Crystal, Case, Theory, Remark, Result
Sn replacing Mo at the (112)[1-10] STGB in C11b MoSi2, "replacing the least crowded molybdenum atom, one solute atom for every 0.82 nm²", DFT (r2SCAN), not checked against measurements, "solute binding energy relative to a substitutional site in bulk MoSi2, negative if bound -2.23 eV"
As on the Si site at the tetragonal MoSi2(110)/Si-terminated 3C-SiC(111) coincidence interface, "substitution at the most compressed Si site, coverage one solute per 0.71 nm², 4 and 9 surface cells matched, relative rotation 0.1°, SiC strained -2% and -2.3%", DFT (r2SCAN), "not checked against measurements; an idealized interface, with no sites tried inside the SiC", "solute binding energy relative to a substitutional site in bulk MoSi2, negative if bound -0.33 eV"
B substituting for Si at the metastable form of the coincidence interface of tetragonal MoSi2(110) with O-terminated α-quartz SiO2(0001), "substituting on the most open Si site, one solute atom per 1.59 nm², matched at 9:7 surface cells, rotated by 19°, SiO2 strained by 4.4% and 4%", DFT (r2SCAN), "not checked against measurements; an idealized interface, with no sites tried inside the SiO2; the partner has distorted; the clean interface may be only metastable; the host has moments that may be an artifact", "solute binding energy relative to a substitutional site in bulk MoSi2, negative if bound -0.26 eV"
"B in place of Si at the MoSi2(110) (tetragonal) / TaN(0001) (WC-type, N-terminated) coincidence interface", "area per solute 0.71 nm², supercell with 4:9 surface cells, rotation angle 0.1°, in-plane strains in TaN of 2.8% and 2.5%", DFT (r2SCAN), "not checked against measurements; an idealized interface, with no sites tried inside the TaN", energy of the solute at its most stable segregation site minus that on a substitutional site in bulk MoSi2 -1.04 eV
Ta substituting for Si at the coincidence interface of tetragonal MoSi2(110) with Ti-terminated TiN(111), "area per solute 0.71 nm², supercell with 4:9 surface cells, rotation angle 0.1°, in-plane strains in TiN of 0.9% and 0.6%", RPBE, "not checked against measurements; an idealized interface, with no sites tried inside the TiN", energy of the solute at its most stable segregation site minus that on a substitutional site in bulk MoSi2 -1.06 eV
B substituting for Si at the coincidence interface of tetragonal MoSi2(110) with β-Si3N4(0001), "substituting for Si 1.3 Å from the interface plane, one solute atom per 0.53 nm², matched at 3:1 surface cells, rotated by 29.9°, Si3N4 strained by 3.1% and 2.8%", DFT (r2SCAN), "not checked against measurements; an idealized interface, with no sites tried inside the Si3N4; the solute relaxes over 1 Å off that site", "solute binding energy relative to a substitutional site in bulk MoSi2, negative if bound -0.27 eV"
Cu substituting for Si at the coincidence interface of tetragonal MoSi2(110) with Ti(0001), "solute on the most open Si site, interfacial coverage 1 atom / 0.71 nm², surface cells matched 4:9, rotation 0.1°, Ti strained 2.8% and 2.5%", DFT (r2SCAN), "not checked against measurements; an idealized interface, with no sites tried inside the Ti; a lower structure may exist; a lower, rearranged form isn't counted", "solute binding energy relative to a substitutional site in bulk MoSi2, negative if bound 0.39 eV"